DFT results

We ran DFT-PBE on lutetium oxychloride (space group P4/nmm) (compare: structure) and found that its electronic band gap at the PBE level is 4.49 eV.
When CuAgF3 (space group Pnma) is calculated with DFT (r2SCAN), the maximum on-site magnetic moment is 0.74 μ_B, the magnetization is 0.00 T and the energy by which FM order is favored over the best competing order is -34 meV per magnetic atom.
We ran DFT (r2SCAN) on CrKSe2 (space group R3m) and found that its heat of formation is -1.12 eV per atom.
We ran DFT-PBE on AlGa2Co5Ti3 (space group P3m1) and found that its ρ is 6.98 g/cm3, its crystal binding energy relative to isolated atoms is 5.05 eV per atom and its DOS at EF is 0.07 per eV per atom.
We ran DFT (r2SCAN) on InPd6Ta (space group P4/mmm) and found that its heat of formation is -0.54 eV per atom.
Experimentally, CsH2AsO4 (I-42d) has a density of 3.53 g/cm³ (single crystal). We ran DFT (r2SCAN) on orthorhombic cesium dihydrogen arsenate and found that its ρ is 3.55 g/cm3, its energy relative to competing phases is -15 meV atom⁻¹ and its crystal binding energy relative to isolated atoms is 3.92 eV per atom.
When AlFeTi2 (space group P4/mmm) is calculated with DFT-PBE, the ρ is 5.03 g/cm3, the crystal binding energy relative to isolated atoms is 5.08 eV per atom and the DOS at EF is 0.86 per eV per atom.
We ran DFT (r2SCAN) on In2LiSbO6 (space group Pmn2_1) and found that its calculated Eg is 2.59 eV.